Computed values

R-3m CdCl2(0001) on R-3m Sr2NI(0001) / r2SCAN+rVV10 / work of separation per unit area: 0.129 J/m2 / shortest interatomic distance across the interface: 3.83 Å / interfacial dipole shift: 0.105 eV
Pnma BaBr2(100) on Fd-3m C(100) / r2SCAN+rVV10 / work of separation per unit area: 0.378 J/m2 / shortest interatomic distance across the interface: 2.99 Å / interfacial dipole shift: 0.110 eV
NbPd₃(112) [I4/mmm]/SnO₂(100) [P4₂/mnm], coincidence cell 2 / r2SCAN+rVV10 (remark: this method failed a lab check: work of separation) / work of separation per unit area: 2.51 J/m2
LaSb(100) [Fm3̄m]/SnO₂(100) [P4₂/mnm], coincidence cell 2 / r2SCAN+rVV10 (remark: this method failed a lab check: work of separation) / work of separation per unit area: 0.946 J/m2
Pt(111) [Fm3̄m]/Mn₂Au(110) [I4/mmm] / r2SCAN+rVV10 / work of separation per unit area: 4.41 J/m2 / shortest interatomic distance across the interface: 2.63 Å / contact potential difference: 1.17 eV
RbCaF₃(110) [Pm3̄m]/CdSe(110) [F4̄3m] / r2SCAN+rVV10 / work of separation per unit area: 0.730 J/m2 / shortest interatomic distance across the interface: 2.24 Å / interfacial dipole shift: -0.166 eV
Ga₂O₃(0001) [R3̄c]/Ca₂ZnN₂(001) [I4/mmm] / r2SCAN+rVV10 / work of separation per unit area: 1.84 J/m2 / shortest interatomic distance across the interface: 1.87 Å / interfacial dipole shift: 1.11 eV
Fm-3m HfC(100) on P-62m Pd2Si(0001) / r2SCAN+rVV10 / work of separation per unit area: 2.77 J/m2 / shortest interatomic distance across the interface: 1.88 Å / contact potential difference: -0.430 eV